Simulation summary

formula, space group, system, method, remark, result
TiSi₂, Fddd, "Ir randomly substituted for Ti, 9% of Ti sites, equivalent to 2.9 per 100 total lattice sites", LDA on PBEsol geometries, -, DOS at E_F 0.34 states/(eV atom)
Ta₂N, P-3m1, "substrate-free layer, 1.87 nm thick, parallel to the (01-11) plane, 24 atomic layers, Ta termination top and bottom, bulk-truncated d_12(Ta–N) = 0.18 Å", r2SCAN meta-GGA, -, DOS at E_F 0.551 states/(eV atom)
Mo₃Al, Pm-3n, "isolated [110] wire in vacuum, 0.81 nm in diameter,, modeled as a periodic Al₆Mo₁₈ cell of 24 atoms", PBEsol on rescaled r2SCAN geometries, "functionals differ widely on its moments; its moments gain little, and may vanish with more k-points", DOS at E_F 0.966 states/(eV atom)
NiSi, Pnma, "randomly placed Pd atoms on Ni sites, 12.0 per 100 lattice sites, or 24% of the Ni sites", DFT (PBEsol), -, DOS at E_F 0.28 states/(eV atom)
Al₃Sc, Pm-3m, "W randomly substituted for Al, 4% of Al sites, equivalent to 2.9 per 100 total lattice sites", LDA on PBEsol geometries, -, DOS at E_F 0.37 states/(eV atom)
AuAl2, Fm-3m, "antisite disorder, long-range order parameter 0.00, where 1 is ordered and 0 random", LDA on PBEsol geometries, "the lattice partly rebuilt itself on relaxing; a cell changed shape, which a film might not allow; not fully relaxed", DOS at E_F 0.31 states/(eV atom); energy per atom relative to the perfect crystal 0.290 eV atom⁻¹
VSi2, P6222, "free-standing 1.05 nm thick (0001) film, 5 atomic layers", r2SCAN meta-GGA, "magnetic here, unlike the bulk, perhaps spuriously", DOS at E_F 0.375 states/(eV atom)
a-Ru₅₄Al₃₆O₁₀, -, quenched from the melt, LDA on PBEsol geometries, "its elements have begun to separate, so it may depend on the cell's size; a learned potential made the glass", DOS at E_F 0.68 states/(eV atom)